DFT results

r2SCAN+rVV10 gives AgBa2Rh (space group R3m) a mean Bader charge (Ba) of 0.86 e, a mean Bader charge (Rh) of -1.09 e and a mean Bader charge (Ag) of -0.63 e.

r2SCAN meta-GGA predicts that As4Mg3Zn2 (space group C2/m) has a mean Bader charge (Mg) of 1.63 e, a mean Bader charge (Zn) of 0.51 e and a mean Bader charge (As) of -1.48 e.

r2SCAN meta-GGA predicts that Pd4Sc4Y5 (space group I4/m) has a mean Bader charge (Y) of 1.36 e, a mean Bader charge (Sc) of 0.86 e and a mean Bader charge (Pd) of -2.56 e.

r2SCAN meta-GGA gives C2SiTa4Zn (space group P-6m2) a mean Bader charge (Ta) of 1.42 e, a mean Bader charge (Zn) of -0.65 e, a mean Bader charge (Si) of -0.99 e and a mean Bader charge (C) of -2.02 e.

r2SCAN meta-GGA gives Ba2PtInO6 (space group Fm-3m) a mean Bader charge (Ba) of 1.59 e, a mean Bader charge (Pt) of 1.81 e, a mean Bader charge (In) of 2.04 e and a mean Bader charge (O) of -1.17 e.

r2SCAN meta-GGA predicts that Au4In2Pd (space group Cmmm) has a mean Bader charge (Pd) of -0.24 e, a mean Bader charge (Au) of -0.37 e and a mean Bader charge (In) of 0.86 e.

r2SCAN meta-GGA predicts that CrRuIr6 (space group P4/mmm) has a mean Bader charge (Cr) of 1.14 e, a mean Bader charge (Ru) of 0.40 e and a mean Bader charge (Ir) of -0.26 e.

r2SCAN+rVV10 predicts that Br6KRbZr (space group P-31c) has a mean Bader charge (Rb) of 0.86 e, a mean Bader charge (K) of 0.86 e, a mean Bader charge (Zr) of 2.30 e and a mean Bader charge (Br) of -0.67 e.

r2SCAN meta-GGA gives Al3Cu4 (space group R-3) a mean Bader charge (Cu) of -1.17 e and a mean Bader charge (Al) of 1.57 e.

r2SCAN meta-GGA gives Ba2Rh3 (space group Cmce) a mean Bader charge (Ba) of 1.13 e and a mean Bader charge (Rh) of -0.75 e.

r2SCAN meta-GGA predicts that CaMg3Ga (space group P21/m) has a mean Bader charge (Ca) of 1.29 e, a mean Bader charge (Mg) of 0.72 e and a mean Bader charge (Ga) of -3.46 e.

r2SCAN meta-GGA gives Sc2Zr2N3 (space group C2/m) a mean Bader charge (Sc) of 1.67 e, a mean Bader charge (Zr) of 1.28 e and a mean Bader charge (N) of -1.97 e.

r2SCAN meta-GGA gives Cs2HgB9Se9 (space group P-1) a mean Bader charge (Cs) of 0.85 e, a mean Bader charge (Hg) of 0.42 e, a mean Bader charge (B) of 0.50 e and a mean Bader charge (Se) of -0.73 e.

r2SCAN meta-GGA predicts that Na2UGeO6 (space group P42/m) has a mean Bader charge (Na) of 0.90 e, a mean Bader charge (U) of 3.05 e, a mean Bader charge (Ge) of 2.43 e and a mean Bader charge (O) of -1.21 e.

r2SCAN+rVV10 gives MnPt2Te6 (space group C2/m) a mean Bader charge (Mn) of 0.87 e, a mean Bader charge (Pt) of -0.42 e and a mean Bader charge (Te) of -0.01 e.

r2SCAN meta-GGA predicts that Li3Sc2HfS6 (space group C2/m) has a mean Bader charge (Li) of 0.91 e, a mean Bader charge (Sc) of 1.80 e, a mean Bader charge (Hf) of 2.17 e and a mean Bader charge (S) of -1.42 e.